{"formula": "NiAs-type CrSb", "xc": "DFT-r2SCAN", "unscreened Drude plasma energy [eV]": 2.99, "smallest principal Drude plasma energy ħω_p [eV]": 2.92, "lowest plasmon energy ħω_pl [eV]": 17.11, "opaque-surface solar absorptance α_sol [%]": 50, "luminous transmittance of a 10 nm thick film [%]": 22, "width of the photon-energy range with hyperbolic dispersion [eV]": 0.00}
{"formula": "SrMgNi8Sn4", "sg": "No. 97", "xc": "DFT-r2SCAN", "unscreened Drude plasma energy [eV]": 3.24, "smallest principal Drude plasma energy ħω_p [eV]": 2.82, "lowest plasmon energy ħω_pl [eV]": 14.08, "−Re(ε)/Im(ε) at a wavelength of 633 nm": 0.17, "opaque-surface solar absorptance α_sol [%]": 44, "luminous transmittance of a 10 nm thick film [%]": 39}
{"formula": "Eu2Tc2O7", "sg": "No. 227", "xc": "DFT-r2SCAN", "unscreened Drude plasma energy [eV]": 0.58, "lowest plasmon energy ħω_pl [eV]": 13.34, "opaque-surface solar absorptance α_sol [%]": 80, "luminous transmittance of a 10 nm thick film [%]": 76, "average imaginary part of the interband relative permittivity (800–2500 nm)": 3.3}
{"formula": "Y3Pd2Ge4", "sg": "No. 12", "xc": "DFT-r2SCAN", "unscreened Drude plasma energy [eV]": 3.10, "smallest principal Drude plasma energy ħω_p [eV]": 2.02, "lowest plasmon energy ħω_pl [eV]": 15.40, "opaque-surface solar absorptance α_sol [%]": 49, "luminous transmittance of a 10 nm thick film [%]": 27, "width of the photon-energy range with hyperbolic dispersion [eV]": 0.00}
{"formula": "Ti2IrZn5", "sg": "No. 55", "xc": "DFT-r2SCAN", "unscreened Drude plasma energy [eV]": 3.71, "smallest principal Drude plasma energy ħω_p [eV]": 2.45, "lowest plasmon energy ħω_pl [eV]": 14.79, "−Re(ε)/Im(ε) at a wavelength of 633 nm": 0.16, "opaque-surface solar absorptance α_sol [%]": 40, "luminous transmittance of a 10 nm thick film [%]": 27}
{"formula": "CaAu6Ge2", "sg": "No. 123", "xc": "DFT-r2SCAN", "unscreened Drude plasma energy [eV]": 5.70, "smallest principal Drude plasma energy ħω_p [eV]": 5.24, "lowest plasmon energy ħω_pl [eV]": 10.96, "−Re(ε)/Im(ε) at a wavelength of 633 nm": 0.37, "opaque-surface solar absorptance α_sol [%]": 35, "luminous transmittance of a 10 nm thick film [%]": 26}
{"formula": "NbVCAs", "sg": "No. 164", "xc": "DFT-r2SCAN", "unscreened Drude plasma energy [eV]": 4.35, "smallest principal Drude plasma energy ħω_p [eV]": 4.11, "lowest plasmon energy ħω_pl [eV]": 21.14, "−Re(ε)/Im(ε) at a wavelength of 633 nm": 0.08, "opaque-surface solar absorptance α_sol [%]": 43, "luminous transmittance of a 10 nm thick film [%]": 24}
{"formula": "Zr6Zn23Si", "sg": "No. 225", "xc": "DFT-r2SCAN", "unscreened Drude plasma energy [eV]": 2.07, "lowest plasmon energy ħω_pl [eV]": 14.83, "opaque-surface solar absorptance α_sol [%]": 43, "luminous transmittance of a 10 nm thick film [%]": 20, "average imaginary part of the interband relative permittivity (800–2500 nm)": 45}